{"compound": "CsHO4Se", "space_group": "P21/c", "method": "r2SCAN", "frequency of the highest phonon mode [cm^-1]": 2924, "ωLO,max at Γ [cm^-1]": 2924, "phonon band center [cm^-1]": 522, "Debye temperature from the mean lattice vibrational frequency [K]": 1001, "largest frequency gap in the phonon band structure [cm^-1]": 1510, "zero-point energy (ZPE) [meV atom⁻¹]": 97.1}
{"compound": "CuLuO2", "space_group": "R-3m", "method": "r2SCAN", "hull distance [meV atom⁻¹]": 31, "cohesion energy [eV atom⁻¹]": 6.05, "mass density [g/cm3]": 7.76}
{"compound": "CaFPZn", "space_group": "P4/nmm", "method": "r2SCAN", "heat capacity per unit mass at constant volume and 298 K [J/(g K)]": 0.582}
{"compound": "HgAsP", "space_group": "R3m", "method": "r²SCAN with spin–orbit coupling", "remark": "The undoped crystal's own electrons and holes change the coefficient by 10 μV/K or more up to 10¹⁸ per cm³ at 600 K and up to 10¹⁹ at 900 K, and the second set's often at heavier doping and lower temperature too. Those values, of which some even have their sign reversed, hang on the gap, and on giving electrons and holes the same relaxation time. r2SCAN usually makes a gap too narrow. HSE06 gives these bands a gap of 0.70 eV", "intrinsic charge-carrier density (ni, 300 K) [cm⁻³]": 1.1e+15, "intrinsic charge-carrier density (ni, 600 K) [cm⁻³]": 5.2e+17, "intrinsic charge-carrier density (ni, 900 K) [cm⁻³]": 5.3e+18}
{"compound": "Al4InRh5", "space_group": "P4/mmm", "method": "r2SCAN", "high-energy cut-off of the phonon spectrum [meV]": 50}
{"compound": "BaGeMg", "space_group": "P4/nmm", "method": "r2SCAN", "remark": "may be too low, without LO-TO splitting", "frequency of the highest phonon mode [cm^-1]": 263}
{"compound": "GaMoO6Zr", "space_group": "P42nm", "method": "r²SCAN+U and HSE06", "remark": "signs depend on the cell's orientation", "piezoelectric matrix element e15 (stress-charge form) [C m⁻²]": -2.90, "piezoelectric matrix element e31 (stress-charge form) [C m⁻²]": 0.01, "piezoelectric matrix element e33 (stress-charge form) [C m⁻²]": 0.96}
{"compound": "PbO2", "space_group": "Pnma", "method": "r²SCAN with spin–orbit coupling", "remark": "The undoped crystal's own electrons and holes change the coefficient by 10 μV/K or more up to 10²¹ per cm³ at 300 K, up to 10²¹ at 600 K and up to 10²¹ at 900 K, and the second set's often at heavier doping and lower temperature too. Those values, of which some even have their sign reversed, hang on the overlap, and on giving electrons and holes the same relaxation time. r2SCAN can close a real gap. HSE06 gives these bands a gap of 0.50 eV", "intrinsic charge-carrier density (ni, 300 K) [cm⁻³]": 1.7e+19, "intrinsic charge-carrier density (ni, 600 K) [cm⁻³]": 4.2e+19, "intrinsic charge-carrier density (ni, 900 K) [cm⁻³]": 8e+19}
{"compound": "6H-perovskite Ba3ErO9Ru2", "method": "r2SCAN", "average phonon frequency of the Ba atoms [cm^-1]": 92, "average phonon frequency of the Er atoms [cm^-1]": 151, "average phonon frequency of the Ru atoms [cm^-1]": 268, "average phonon frequency of the O atoms [cm^-1]": 385}
{"compound": "Ag2P2Si", "space_group": "I-42d", "system": "free holes", "method": "HSE06 with spin–orbit coupling", "maximum PF/τ at 300 K with a Seebeck coefficient of at least 100 μV/K in magnitude [×10¹⁰ W/(m K² s)]": 2.2, "maximum PF/τ at 600 K with a Seebeck coefficient of at least 100 μV/K in magnitude [×10¹⁰ W/(m K² s)]": 6.6}
{"compound": "Ca3Rh8B6", "space_group": "Fmmm", "method": "r²SCAN with spin–orbit coupling", "remark": "The undoped crystal's own electrons and holes change the coefficient by 10 μV/K or more up to 10²¹ per cm³ at 300 K, up to 10²¹ at 600 K and up to 10²¹ at 900 K, and the second set's often at heavier doping and lower temperature too. Those values, of which some even have their sign reversed, hang on the overlap, and on giving electrons and holes the same relaxation time. r2SCAN can close a real gap", "intrinsic charge-carrier density (ni, 300 K) [cm⁻³]": 2e+21, "intrinsic charge-carrier density (ni, 600 K) [cm⁻³]": 2.1e+21, "intrinsic charge-carrier density (ni, 900 K) [cm⁻³]": 2.3e+21}
{"compound": "NbO2", "space_group": "I41/a", "method": "HSE06 with spin–orbit coupling", "Seebeck coefficient Sa of the undoped material at 900 K [uV/K]": -751, "thermoelectric power of the undoped crystal parallel to the c axis at 900 K [uV/K]": -204}
{"compound": "La2(C3H2O6)3·6H2O", "space_group": "R32", "method": "r²SCAN+rVV10", "mean onsite force constant of the lanthanum atoms [N/m]": 239, "mean onsite force constant of the hydrogen atoms [N/m]": 245, "mean onsite force constant of the carbon atoms [N/m]": 819, "mean onsite force constant of the oxygen atoms [N/m]": 476}
{"compound": "ferroelectric CsH2O4P", "method": "r2SCAN", "square of the largest thickness-shear coupling factor k [%]": 0.9, "maximum e31,f [C m⁻²]": 0.09, "(e31,f²/ε)_max [GPa]": 0.16}
{"compound": "CdMg30O32Zn", "space_group": "P4/mmm", "method": "r2SCAN", "ΔHf [eV atom⁻¹]": -2.86}
{"compound": "CsMo2O13P3", "space_group": "P2/c", "method": "r²SCAN+U and HSE06", "electronic part of the relative permittivity (εel)": 2.88, "ionic part of the relative permittivity": 7.29, "refraction index": 1.70, "birefringence magnitude": 0.095, "reflectance R (hν < Eg)": 0.067, "clamped-ion polarisability [Å³ per formula unit]": 26.5}
{"compound": "MgInGaSe4", "space_group": "I-4", "system": "at 300 K", "method": "r²SCAN+rVV10", "κph ∥ a [W/mK]": 5.0, "lattice contribution to the b-axis thermal conductivity [W/mK]": 5.0, "lattice thermal conductivity along [001] [W/mK]": 5.8}
{"compound": "BiO6ScSr2", "space_group": "P21/c", "method": "r2SCAN", "root-mean-square displacement of Sr along one axis at 0 K [Å]": 0.041, "root-mean-square displacement of Bi along one axis at 0 K [Å]": 0.025, "root-mean-square displacement of Sc along one axis at 0 K [Å]": 0.039, "root-mean-square displacement of O along one axis at 0 K [Å]": 0.060}
{"compound": "N4TiV3", "space_group": "Pm-3m", "method": "r2SCAN", "cell volume per atom [Å³ per atom]": 9.1}
{"compound": "In3AsSe3", "space_group": "Pmn21", "method": "r²SCAN with spin–orbit coupling", "remark": "The undoped crystal's own electrons and holes change the coefficient by 10 μV/K or more up to 10¹⁸ per cm³ at 600 K and up to 10¹⁹ at 900 K, and the second set's often at heavier doping and lower temperature too. Those values, of which some even have their sign reversed, hang on the gap, and on giving electrons and holes the same relaxation time. r2SCAN usually makes a gap too narrow. HSE06 gives these bands a gap of 1.01 eV", "undoped electrical conductivity over relaxation time at 300 K [×10¹⁸ per Ω m s]": 4.7e-05, "undoped electrical conductivity over relaxation time at 600 K [×10¹⁸ per Ω m s]": 0.025, "undoped electrical conductivity over relaxation time at 900 K [×10¹⁸ per Ω m s]": 0.24}
{"compound": "TiSnO4", "space_group": "Cm", "method": "r2SCAN", "electronic part of the relative permittivity (εel)": 5.13, "ionic part of the relative permittivity": 30.2, "refraction index": 2.26, "birefringence magnitude": 0.213, "reflectance R (hν < Eg)": 0.150, "clamped-ion polarisability [Å³ per formula unit]": 9.39}
{"compound": "Ba2MoN5Ta", "space_group": "Cmc21", "system": "at 300 K", "method": "r2SCAN", "v_median of heat carriers along the axis of smallest κ [km/s]": 1.7, "median relaxation time τ of the heat carriers in the most thermally resistive direction [ps]": 17}
{"compound": "elpasolite BiCs2F6Na", "system": "free holes", "method": "r²SCAN with spin–orbit coupling", "remark": "The holes are so heavy that they may hop rather than move in bands, which the calculation assumes", "thermoelectric power at 900 K and a carrier density of 1e+18 cm⁻³ [uV/K]": 833, "thermoelectric power at 900 K and a carrier density of 1e+19 cm⁻³ [uV/K]": 634, "thermoelectric power at 900 K and a carrier density of 1e+20 cm⁻³ [uV/K]": 436, "thermoelectric power at 900 K and a carrier density of 1e+21 cm⁻³ [uV/K]": 232}
{"compound": "Bi2CuIrO8", "space_group": "Cmmm", "method": "r2SCAN", "remark": "may be too low, without LO-TO splitting", "frequency of the highest phonon mode [cm^-1]": 688}